Formula, Symmetry, System, Method, Remark, Result
gaseous TaCl4(dmae), -, name: tetrachloro(2-dimethylaminoethoxo)tantalum, binary-encounter-Bethe (BEB) theory on Hartree-Fock orbitals with an ωB97M-V threshold, not checked against measurements; Hartree-Fock's electronic state may differ from DFT's, total ionization cross section at an incident electron energy of 100 eV 27.9 Å²; total ionization cross section at an incident electron energy of 200 eV 22.3 Å²; total ionization cross section at an incident electron energy of 500 eV 13.1 Å²; total ionization cross section at an incident electron energy of 1000 eV 7.98 Å²
amorphous In-Ga-Zn-O (In:Ga:Zn = 5:1:6), -, "90 O atoms, no defects, quench #3", HSE06 on r2SCAN geometries, such values missed their lab check; a learned potential made the glass, mean absolute ¹⁷O quadrupolar coupling constant C_Q over all sites 3.15 MHz; site-averaged magnitude of the ¹⁷O NMR quadrupolar coupling C_Q (24 sites with 3 metal atoms in the first coordination shell) 4.49 MHz; site-averaged magnitude of the ¹⁷O NMR quadrupolar coupling C_Q (65 sites with 4 metal atoms in the first coordination shell) 2.68 MHz
wurtzite Al0.75Sc0.25N with 8.33% Zn and 8.33% Hf on the cation sublattice, -, "zero pressure, one Al28Sc12Hf4Zn4N48 SQS", DFT-LDA, the same calculation in r2SCAN+rVV10 missed its lab check, high-frequency dielectric constant perpendicular to the c axis 5.63; high-frequency relative permittivity ε∞ along c 5.99
an isolated pair of neutral He and V atoms, -, "lowest electronic state found, classical scattering by the repulsive part of the potential, by centre-of-mass energy", scalar-relativistic Hartree-Fock, not checked against measurements, cross section for momentum transfer at an energy of 100 eV 1.25 Å²; cross section for momentum transfer at an energy of 300 eV 0.576 Å²; cross section for momentum transfer at an energy of 1000 eV 0.218 Å²; cross section for momentum transfer at an energy of 3000 eV 0.0700 Å²
pristine (100) surface of TiN, -, "reaction Ru(EtCp)(dmpd) → Ru(EtCp)* + dmpd* (Ru(EtCp)(dmpd) = (2,4-dimethylpentadienyl)(ethylcyclopentadienyl)ruthenium) at a full inhibitor layer of butylphosphonic acid (bound by BuPO3H2 → PC4H10O3* + ½ H2; 5.6 per nm²), cell footprint 1.78 nm², gas pressure set to 10 Pa", transition-state theory on r2SCAN+rVV10, "not checked against measurements; a structure isn't fully relaxed; a surface atom is drawn up, over an unknown barrier; from a constrained structure, not a true saddle; its electronic state is in doubt; the final products' energy is unknown; with estimated vibrations", "common logarithm of the net per-site reaction rate in s⁻¹ at 150 °C, competition from other reactions ignored -127.2; common logarithm of the net per-site reaction rate in s⁻¹ at 250 °C, competition from other reactions ignored -103.2; common logarithm of the net per-site reaction rate in s⁻¹ at 350 °C, competition from other reactions ignored -86.8"
Cl + Ar system (two neutral atoms in free space), -, "lowest potential curve found, separated-atom asymptote set to zero", scalar-relativistic LDA, not checked against measurements, pair potential V(r) at r = 1 Å 83.27 eV; pair potential V(r) at r = 1.1 Å 53.19 eV; pair potential V(r) at r = 1.2 Å 34.66 eV; pair potential V(r) at r = 1.3 Å 23.31 eV; pair potential V(r) at r = 1.4 Å 16.38 eV; pair potential V(r) at r = 1.5 Å 11.50 eV
"hydroxylated α-Al2O3(0001), with 15.3 bridging OH per nm²", -, "gain peak (mostly the antisymmetric deformation of CH3 bonded to Si; the lower in wavenumber of 2 such) in the infrared difference spectrum (after less before, reacting groups only, field normal to the surface, 20 cm-1 line width) of the step O-H* + SiMe3Cl → O-SiMe3* + HCl, 1.4 nm² cell", r2SCAN+rVV10, not checked against measurements; the product may have lower forms, "increase in IIR per cell, reported as one line of the same peak amplitude 1.2 km/mol"
Fe, Im-3m, "Si on Fe's site at the 1/2⟨111⟩ screw dislocation, Burgers vector 1/2⟨111⟩, line along ⟨111⟩, one defect per 7.4 Å of line", RPBE, -, Si nearest-neighbour distance in bulk 2.48 Å; Löwdin atomic charge on Si (bulk) -0.70 e
CHCHNH2* → CHCHNH* + H* on Al/Ni-terminated NiAl(110), -, -, rev-vdW-DF2, -, d(N–H) at the transition state for the bond being cleaved 1.37 Å; magnitude of the TS imaginary frequency with the slab atoms held fixed 1063 1/cm; transition-state net Bader charge of the adsorbate -0.95 e; ΔE_ZPE‡ for the forward reaction -0.19 eV
sinoite (Si2N2O), -, "Si vacancy defect, spin-polarized, total moment 0 μB at charge state -2 and 1 μB at charge state -3, not the lowest-energy structure but a metastable one at charge state -3", r²SCAN, this method missed its lab check, charge-state transition level (2−/3−) referenced to the VBM 3.02 eV; charge-state transition level (2−/3−) under the CBM 2.61 eV
polar orthorhombic Hf0.5Zr0.5O2 (space group 29) with cation-site Sr at 3.12% and compensating O vacancies on 1.56% of the O sublattice, -, "(001) thin film under -2% epitaxial strain, equal biaxial, one Zr16Hf15SrO63 SQS supercell, single-domain, Cartesian 1 along the longest lattice vector of the polar cell, 3 along +P with fluorite as the zero of polarization", r2SCAN+rVV10, not checked against measurements, stress-form piezoelectric constant (e33) -0.97 C/m2; stress-form piezoelectric constant (e31) -0.75 C/m2; stress-form piezoelectric constant (e32) -1.83 C/m2; stress-form piezoelectric constant (e15) -0.04 C/m2; stress-form piezoelectric constant (e24) 0.73 C/m2
wurtzite GaN, P63mc, "interstitial Cu, charge +1, no free-carrier scattering, averaged over directions", PBEsol (partly with r2SCAN force constants) + T-matrix and Boltzmann transport, the same calculation in r2SCAN missed its lab check on dopants that give free carriers; the defect's scattering is probably a little low, "lattice thermal conductivity κL (300 K, 1e17 defects/cm³) 224 W m⁻¹ K⁻¹; lattice component of the thermal conductivity at 300 K with 1 × 10¹⁸ defects per cm³ 219 W m⁻¹ K⁻¹; phonon thermal conductivity at 300 K and a defect density of 1 × 10¹⁹ cm⁻³ 187 W m⁻¹ K⁻¹; 300 K lattice thermal conductivity at a defect density of 1E20 cm-3 104 W m⁻¹ K⁻¹; κph (T = 300 K, n_def = 1 × 10²¹ cm⁻³) 40.7 W m⁻¹ K⁻¹"
"Lu-doped InGaZnO4 (R3m, 25% of Zn sites substituted, 3.1×10²¹ cm⁻³)", -, "gallium and zinc occupying different crystal layers, neutral dopant superlattice, r2SCAN cell parameters of the undoped host, SOC excluded", r²SCAN, not checked against measurements, electron Fermi energy (EF − Ec) with the donors replaced by host atoms and their electrons compensated by jellium 1.997 eV
single Ru atom on suspended single-layer GaS with one V_S in the top face, -, -, RPBE on r2SCAN+rVV10 geometries, "the same calculation in r2SCAN+rVV10 missed its lab check; the highest hop lies on one face, not in the crossing", ETS − E_free atom for penetration through the sheet -1.19 eV; ΔETS for passing through the sheet (ref. adatom on pristine sheet) -0.01 eV
CH3CCHC adsorbed on Al/Ir-terminated IrAl(110), -, -, r2SCAN+rVV10//rev-vdW-DF2, the same calculation in rev-vdW-DF2 missed its lab check, "formation energy (reference species: CH4(g), H2(g)) 5.05 eV"
gaseous SiH3Cl, -, 10 Pa in a N2 background of 100 Pa, unimolecular rate theory on ωB97M(2)//PBE0-D3(BJ), the same calculation in ωB97M-V missed its lab check on main-group rates, "common logarithm of the total one-step unimolecular decomposition rate constant, in s⁻¹, at 100 °C -25.2; common logarithm of the total one-step unimolecular decomposition rate constant, in s⁻¹, at 200 °C -17.2; common logarithm of the total one-step unimolecular decomposition rate constant, in s⁻¹, at 300 °C -12.1; common logarithm of the total one-step unimolecular decomposition rate constant, in s⁻¹, at 400 °C -8.5; T_dec (total one-step unimolecular decomposition rate = 0.01 s⁻¹) 725 °C"